First-principles data

According to r2SCAN+rVV10, one O2 molecule on free-standing graphene with a six-atom hole (one ring) (in its physisorption well) (remark: the molecule can also react with the sheet) has a centre-of-mass distance to the sheet's mid-plane of 1.79 Å, a lateral distance of the center of mass from the defect center of 0.37 Å, a molecular tilt angle relative to the sheet normal of 74 deg, a net charge of the molecule from Bader analysis of -0.05 e, a shortest O(molecule)–C(sheet) distance of 2.77 Å and an O-O bond distance in the molecule of 1.226 Å.